Calculated properties

compound & case & method & remark & reaction energy of filling the O vacancy (negative if favourable) (from ½N2, charge 0 when empty and -1 when filled, Fermi level at the conduction band minimum) [eV] & reaction energy of filling the O vacancy (negative if favourable) (from ½N2, charge +2 when empty and -1 when filled, Fermi level at the conduction band minimum) [eV] \\
\hline
nitrogen incorporated in place of oxygen in the amorphous InGaZnO4 network & O site originally coordinated by two Ga at 1.89 and 1.89 Å and one In at 2.20 Å & r2SCAN & a learned potential made the glass; not checked against measurements, and a related check on crystals missed; one site in one model & 0.12 & 1.37 \\